Computed values

HSE06 gives Sn on La's site in hexagonal La2O3 (P-3m1) (charge 0, spin 1/2, about C3v symmetry, nucleus: La with 7 O at 2.38 to 2.76 Å, 5.33 Å from the atom with the most spin, mean of 3 alike) (remark: this charge is never the stable one; the isotropic part lacks core polarization) a principal ¹³⁹La hyperfine coupling of smallest magnitude of 7.32 MHz, an intermediate-magnitude principal value of the ¹³⁹La hyperfine tensor of 7.37 MHz and an eigenvalue of the ¹³⁹La hyperfine interaction tensor with the largest absolute value of 7.85 MHz.